optB88-vdW predicts that Cu$_{3}$AuOS(11$\bar{2}$0) surface [R3m] (13.1 Å thin film) has an ionization energy of 5.4 eV.
SevenNet-l3i5 (machine-learned potential) predicts that Co$_{3}$Pd [P$\bar{6}$m2] has a volume of 12 Å³/atom.
DFT (PBEsol) predicts that TiSe(001) surface [Pnma] (6.2 Å thin film) has a density of states within about 0.2 eV of the Fermi level of 1.005 states/eV per atom.
PET-OMAD-S (machine-learned potential) gives GeSiCSn [P3m1] a volume of 18 Å³/atom.